Computed values

Within r2SCAN, a pair made of a beryllium-on-gallium substitution and a tin-on-gallium substitution in GaN (q = 0) is found to have a Bader charge of Ga (one atom 3.9 Å from the defect's centre) of 1.60 e, a Bader charge of Ga (mean over 2 atoms 4.1 Å from the defect's centre) of 1.61 e, a Bader charge of Ga (mean over 2 atoms 4.5 Å from the defect's centre) of 1.61 e, a Bader charge of N (one atom 4.6 Å from the defect's centre) of -1.61 e and a Bader charge of Ga (one atom 4.7 Å from the defect's centre) of 1.61 e.